Calculated properties

When the (110) surface of K2NaCrF6 in Fm-3m (11.7 Å film) is calculated with PBEsol, the surface energy is 0.46 J/m². When RuCoNi$_2$(10$\bar{1}$0) surface in No. 166 (5.9 Å thick) is calculated with HSE06, the magnetic moment is 1.29 μB per atom.